Computed values

Q: What does ωB97X-D3(BJ) give for gaseous AsCl2(OEt)⁺ (doublet, cation of: dichloro(ethoxy)arsine) (remark: the ion is at best metastable)?
A: The max. Hirshfeld spin on any one Cl atom is 0.17 and the OEt Hirshfeld spin population is 0.23.

Task: estimate the ωB97X-D3(BJ) result for gaseous ScCl3(SMe2)⁻ (doublet, anion of: trichloro(dimethyl sulfide)scandium).
Answer: max. Hirshfeld spin on any one Cl atom 0.03 and Hirshfeld spin population on the dimethyl sulfide ligand 0.10